Calculated properties

With N12, we obtain for SrZnInAl2 [#44] (at the lattice parameters of SrZnInGa2) a density of states within about 0.2 eV of the Fermi energy of 0.274 states/eV per atom. With LDA, we obtain for γ′-Ni3Ga a density of states within about 0.2 eV of the Fermi energy of 1.088 states/eV per atom, an average electron speed at the Fermi level of 2.167 10⁵ m/s, a DOS spin polarization near EF of -25.47 % and a largest on-site spin moment of 0.216 μB. Calculations on La2TeS [#160] with TM (remark: doubtful: the average over energy may be far from the value at the Fermi level itself, and can even change the other way) yield a density of states within about 0.2 eV of the Fermi energy of 0.210 states/eV per atom. Calculations on PtIn2 [#140] (at the lattice parameters of RhIn2) with HSE06 (remark: doubtful) yield a density of states within about 0.2 eV of the Fermi energy of 0.376 states/eV per atom. With OFR2, we obtain for ZrTiTa2Mo6 [#38] (under biaxial strain of -1.5% in the (001) plane) a density of states within about 0.2 eV of the Fermi energy of 0.847 states/eV per atom. With r2SCAN, we obtain for fluorite-type cobalt disilicide (+2.25% shear, axes [110] and [001]) a density of states within about 0.2 eV of the Fermi energy of 0.327 states/eV per atom, an average electron speed at the Fermi level of 7.732 10⁵ m/s, an energy relative to the unstrained structure of 2.083 meV/atom and a shear stress of 2.399 GPa. Calculations on AuInPd2 [#99] with r2SCAN-L yield a density of states within about 0.2 eV of the Fermi energy of 0.357 states/eV per atom. With HSE06, we obtain for CoPt8 [I4/mmm] (+0.75% biaxial strain in the (001) plane) a density of states within about 0.2 eV of the Fermi energy of 0.586 states/eV per atom, a DOS spin polarization near EF of -5.04 %, a largest on-site spin moment of 2.524 μB, an energy relative to the unstrained structure of 1.278 meV/atom and an average in-plane normal stress (+ tensile, − compressive) of 1.955 GPa.